Calculated properties

crystal & space group & case & functional & bond length r(P–P) in the defect center (64-site supercell, one k point) [Å] \\
\hline
zinc-blende CdTe & F-43m & P on Te's site next to P on Te's site, charge +1, C2v symmetry & HSE06 at r2SCAN's lattice & 2.161 \\